{"compound": "orthorhombic zirconium dialuminide", "space_group": "Fddd, #70", "method": "DFT (LDA)", "density of states within about 0.2 eV of the Fermi energy [states/eV per atom]": 0.847}
{"compound": "Pt3Te2", "system": "2D sheet, +1% in-plane biaxial strain", "method": "PBEsol+SOC", "remark": "doubtful", "density of states within about 0.2 eV of the Fermi energy [states/eV per atom]": 0.386}
{"compound": "orthorhombic IrRh", "space_group": "Pmmm, #47", "system": "uniaxial [001] strain of -1.5%, laterally clamped", "method": "DFT-PBE", "density of states within about 0.2 eV of the Fermi energy [states/eV per atom]": 1.140, "elastic strain energy [meV per atom]": 6.022, "σ (uniaxial, tension positive) [GPa]": -9.252}
{"compound": "hexagonal ZrMoN2", "space_group": "P-6m2, #187", "system": "ε_biax = +1% in the (0001) plane", "method": "DFT-r2SCAN", "density of states within about 0.2 eV of the Fermi energy [states/eV per atom]": 0.483, "average electron speed at the Fermi level [10⁵ m/s]": 2.835}
{"compound": "half-Heusler NbCoSb", "method": "DFT (LDA)", "remark": "doubtful: the average over energy may be far from the value at the Fermi level itself, and can even change the other way", "density of states within about 0.2 eV of the Fermi energy [states/eV per atom]": 1.491}
{"compound": "rhombohedral BVSi2", "space_group": "R3m, #160", "system": "under an applied pressure of 2 GPa", "method": "DFT-PBE", "density of states within about 0.2 eV of the Fermi energy [states/eV per atom]": 0.447, "average electron speed at the Fermi level [10⁵ m/s]": 4.647}
{"compound": "orthorhombic NbMo3C2N2", "space_group": "Pmm2, #25", "method": "DFT-r2SCAN", "density of states within about 0.2 eV of the Fermi energy [states/eV per atom]": 0.199}
{"compound": "tetragonal HfTaO4", "space_group": "I-4m2, #119", "system": "under an applied pressure of 12 GPa", "method": "DFT-PBEsol", "density of states within about 0.2 eV of the Fermi energy [states/eV per atom]": 0.457}